{"formula": "FeTi4S8", "sg": "No. 12", "xc": "r²SCAN", "nearest neighbours (Ti–S) [Å]": 2.40, "nearest neighbours (Fe–S) [Å]": 2.45}